With r2SCAN+rVV10, we obtain for CdNiC2O6 in R-3 ((0001)-plane biaxial strain: -1%) a magnetic moment per atom of 0.20 Bohr magnetons per atom.
Calculations on K2AgSb in Cmcm (-1.5% uniaxial deformation along [100]) with r2SCAN yield a total energy per atom referenced to zero strain of 0.930 meV atom⁻¹ and an applied uniaxial stress (σ > 0 for tension) of -0.589 GPa.